Q: What does rev-vdW-DF2 give for the elementary step Rh(cod)(ads) → Rh(cyclo[CH₂CH₂CHCHCH₂CHCHCH])(ads) + H(ads) on Rh(100) (cod: 1,5-cyclooctadiene) (remark: this method puts whole depositions too far uphill)?
A: The ΔE of reaction with adsorbates at infinite separation is 0.06 eV.

Task: estimate the RPBE//rev-vdW-DF2 result for the reaction Ta(NH3)Cp(CO)2* → Ta(NH2)Cp(CO)2* + H* on N-terminated ε-TaN(10-11) (remark: this method puts whole depositions too far uphill; a bond is so stretched that an adsorbate may be little more than its pieces; a pose with a barely broken bond is lower).
Answer: ΔE of reaction with adsorbates at infinite separation -1.22 eV

Q: What does r2SCAN+rVV10 give for the reaction H* + H* → H2(g) (recombinative desorption) at two top atoms that face each other across a trough (Ga-H and Sb-H) on GaSb (110) surface, otherwise clean (1.58 nm² surface cell) (remark: not checked against measurements)?
A: The overall reaction energy, products separated is -0.36 eV, the pre-desorption reaction energy (to adsorbed products) is -0.43 eV and the product desorption energy is 0.07 eV.

Task: estimate the RPBE//rev-vdW-DF2 result for AlClF₂(ads) → AlF₂(ads) + Cl(ads) on Al-terminated NiAl(100) (remark: this method puts whole depositions too far uphill).
Answer: ΔE of reaction with adsorbates at infinite separation -0.01 eV

Q: What does r2SCAN+rVV10 give for the etch step F(g) → F (on its neighbour Si), with the surface's Si-Si parted (the first reaction of F• near the C-Si back bond of (*Si)CF3; once the site has reacted with 2 F2; C in place of the reacting Si atom) on Si(100)-(2×1), with one F on each dimer atom (1.18 nm² cell) (remark: not checked against measurements)?
A: The reaction energy relative to the separated reactants is -3.55 eV.

Task: estimate the PBE0-D3(BJ) on r2SCAN+rVV10 geometries result for the reaction Ga-O + NH3 → Ga-NH2 + H-O of one molecule with one Ga-O bond in a-Ga₂O₃ (arithmetic mean across 3 typical bonds) (remark: the same calculation in r2SCAN+rVV10 missed its lab check on reaction energies; a learned potential made the glass; the search is unsure in glasses with a metal; at some sites the attacked bond doesn't fully break; at some sites it includes a lasting rearrangement of the glass).
Answer: energy change on reaction, starting from the free gas and the gas-free glass (negative when favoured) 1.11 eV

Task: estimate the r2SCAN+rVV10//rev-vdW-DF2 result for CH₂CHCHC* dissociation to CHCHCHC* and H* on C54-phase TiSi₂(131) with mixed Si/Ti termination (indexed with a < b < c) (remark: not checked against measurements).
Answer: ΔE of reaction with adsorbates at infinite separation -0.06 eV

Q: What does RPBE//r2SCAN+rVV10 give for the reaction O-H* + O-BH2* → (O)2BH* + H2 (later ligand exchange; following O-H* + BH3 → O-BH2* + H2; the grafted B is bonded to one O and one OH of the surface) on OH-covered a-SiO₂ with 4.1 OH sites per nm² (1.45 nm² supercell) (remark: not checked against measurements; one patch of a glass that a learned potential made)?
A: The energy of the separated products relative to the initial state is -1.23 eV, the energy of reaction to the adsorbed products, without desorption is -1.21 eV and the gaseous product desorption energy is -0.02 eV.

Q: What does rev-vdW-DF2 give for the reaction Al(Me-amd)Cl* → Al(Me-amd)* + Cl* on Al/Cu-terminated θ-CuAl2(101) (Me-amd: N,N'-dimethylacetamidinate) (remark: this method puts whole depositions too far uphill)?
A: The ΔE of reaction with adsorbates at infinite separation is 0.11 eV.

Q: What does RPBE//rev-vdW-DF2 give for the surface reaction SiH₃N(CH₃)₂* → N(CH₃)₂* + SiH₃* on the Si termination of HfSi(210) indexed with b < c < a (remark: not checked against measurements)?
A: The ΔE of reaction with adsorbates at infinite separation is -0.01 eV.

Q: What does HSE06-D3(BJ)//r2SCAN+rVV10 give for the etch step (*Ge)(*GeF)(*Si)SiF + H(g) → (*GeF)(*Si)SiHF + *Ge• (H• breaking the Si-Ge back bond, from the Si side) on F-covered Si₀.₅Ge₀.₅(100) surface (2×1, 1 F on each dimer atom) (at a site with one Si that starts bonded to F at 1.59, Si at 2.35, Ge at 2.39 and Ge at 2.47 Å, whose 2.39 Å bond breaks, 1.22 nm² cell) (remark: not checked against measurements; one random arrangement of the alloy)?
A: The product energy relative to the separated reactants is -1.13 eV.

Task: estimate the rev-vdW-DF2 result for H transfer from adsorbed SiHBr to the Mo/Si-terminated tetragonal MoSi₂(110) surface to give SiBr* and H* (remark: not checked against measurements).
Answer: ΔE of reaction with adsorbates at infinite separation -0.04 eV